DFT results

amorphous SiO2 surface with 4.1 OH groups per nm², band of the O-H stretch of hydrogen-bonded OH bonded to Si (the higher in wavenumber of 2 such; one mode per cell) at the reacting site before the step O-H* + SiMe3(OEt) → O-SiMe2(OEt)* + CH4, 1.5 nm² supercell by r²SCAN+rVV10 (remark: one small patch, and a learned potential made the glass) → mean length of the bonds involved in the stretch 0.972 Å, longitudinal interatomic force constant (Cartesian IFC) of the bond 44.4 eV/Å², d(H···O) 1.90 Å